otherwise hydrogen-terminated Si(001) 2x1 surface with rebonded SB-type steps, reaction GeH3* + H* → GeH2* + H2(g) (elimination from an adsorbed fragment; the group's H leaves with the other site's H, and its Ge atom bonds to that site) at two neighbouring rebonded atoms at a step's foot (Si-GeH3 and Si-H), in-plane supercell area 4.73 nm²
functional: HSE06-D3(BJ)//r2SCAN+rVV10 with a ωB97M-V cluster correction
remark: not checked against measurements
reaction energy ΔE_r to the isolated products: 1.22 eV
energy of reaction to the adsorbed products (desorption not included): 1.14 eV
energy cost of desorbing the gaseous product from the surface: 0.07 eV